Computed values

Mn4Co3(11-20) slab (#148) by r2SCAN → vacuum work function 3.9 eV
Hf2NbGe2(211) slab (#127) by r2SCAN+rVV10 → vacuum work function 4.2 eV
GdZn(111) slab (#221) by r2SCAN → vacuum work function 3.3 eV
Dy2AsSe(010) slab (#59) by r2SCAN+rVV10 → vacuum work function 2.9 eV
MnPt2(112) slab (#141) by r2SCAN → vacuum work function 4.7 eV
TaPt3(100) slab (#59) by r2SCAN+rVV10 → vacuum work function 5.2 eV
ThMoSn2(210) slab (#62) by r2SCAN+rVV10 → vacuum work function 4.1 eV
YAlC(011) slab (#63) by r2SCAN → vacuum work function 3.1 eV
Sc2AuZn(101) slab (#123) by r2SCAN+rVV10 → vacuum work function 3.5 eV
Ba3MoN3(11-20) slab (#176) by r2SCAN → vacuum work function 1.9 eV
Pb5Bi3(211) slab (#140) by r2SCAN+rVV10 → vacuum work function 3.9 eV
Zr2TiN (P63/mmc), (10-10) surface by r2SCAN → vacuum work function 3.9 eV
B11 TiCu(110) slab by r2SCAN → vacuum work function 4.5 eV
Ta4MoFe(131) slab (#65) by r2SCAN → vacuum work function 4.7 eV
UAl4 (uranium tetraaluminide) (#74), (105) slab by r2SCAN → vacuum work function 3.8 eV
Li3Ag3Sn2(11-20) slab (#160) by r2SCAN → vacuum work function 4.1 eV
UPd2Si2(112) slab (#139) by r2SCAN → vacuum work function 4.1 eV
LuNiP(11-28) slab (#194), no spin by r2SCAN → vacuum work function 3.7 eV
TiAu4(110) slab (#87) by r2SCAN → vacuum work function 5.0 eV
Ni5B2 (C2/c), (11-1) surface, no spin by r2SCAN → vacuum work function 4.8 eV
CaSc5Pd6(021) slab (#65) by r2SCAN → vacuum work function 3.0 eV
Pd13Al2 (P-1), (-211) surface by PBEsol → vacuum work function 5.2 eV
LaTa2Ir2 (I4/mmm), (103) surface by r2SCAN → vacuum work function 3.6 eV
ScHf3N4(021) slab (#65) by r2SCAN → vacuum work function 1.9 eV